Simulation summary

Formula, Space group, Functional, Result
InO(OH), Pmn21, r²SCAN, power loss per hot electron to polar optical phonons 9.828 eV/ps; inverse polar-phonon emission rate of hot electrons 6.2 fs; effective mass m* of hot electrons 0.279 mₑ; 1/ε_∞ − 1/ε_0 entering the cooling rate 0.1623
NaIrS2, R3m, r²SCAN, power loss per hot electron to polar optical phonons 0.734 eV/ps; inverse polar-phonon emission rate of hot electrons 25.0 fs; effective mass m* of hot electrons 0.416 mₑ; hot-hole −dE/dt from polar LO-phonon emission 1.256 eV/ps; hot-hole polar optical phonon emission time 14.5 fs; hot-hole mass 1.117 mₑ
half-Heusler LiCdAs, F-43m, r²SCAN, power loss per hot electron to polar optical phonons 0.308 eV/ps; inverse polar-phonon emission rate of hot electrons 68.0 fs; effective mass m* of hot electrons 0.064 mₑ; hot-hole −dE/dt from polar LO-phonon emission 0.783 eV/ps; hot-hole polar optical phonon emission time 26.8 fs; hot-hole mass 0.453 mₑ
BaAg2Se2, P-3m1, r2SCAN+rVV10, power loss per hot electron to polar optical phonons 0.491 eV/ps; inverse polar-phonon emission rate of hot electrons 22.7 fs; effective mass m* of hot electrons 0.180 mₑ; hot-hole −dE/dt from polar LO-phonon emission 1.103 eV/ps; hot-hole polar optical phonon emission time 10.1 fs; hot-hole mass 0.808 mₑ
AgRhS2, R-3m, r²SCAN, power loss per hot electron to polar optical phonons 0.05 eV/ps; inverse polar-phonon emission rate of hot electrons 602.1 fs; effective mass m* of hot electrons 0.336 mₑ; 1/ε_∞ − 1/ε_0 entering the cooling rate 0.0016
SbO2(OH), Cc, r²SCAN, power loss per hot electron to polar optical phonons 15.561 eV/ps; inverse polar-phonon emission rate of hot electrons 4.6 fs; effective mass m* of hot electrons 0.457 mₑ; 1/ε_∞ − 1/ε_0 entering the cooling rate 0.1650
Na2ZnSnSe4, C2, r2SCAN+rVV10, power loss per hot electron to polar optical phonons 1.246 eV/ps; inverse polar-phonon emission rate of hot electrons 12.7 fs; effective mass m* of hot electrons 0.327 mₑ; hot-hole −dE/dt from polar LO-phonon emission 2.345 eV/ps; hot-hole polar optical phonon emission time 6.8 fs; hot-hole mass 0.897 mₑ
In3AsSe3, R3m, r²SCAN, power loss per hot electron to polar optical phonons 0.424 eV/ps; inverse polar-phonon emission rate of hot electrons 35.3 fs; effective mass m* of hot electrons 0.179 mₑ; hot-hole −dE/dt from polar LO-phonon emission 1.068 eV/ps; hot-hole polar optical phonon emission time 14.0 fs; hot-hole mass 0.725 mₑ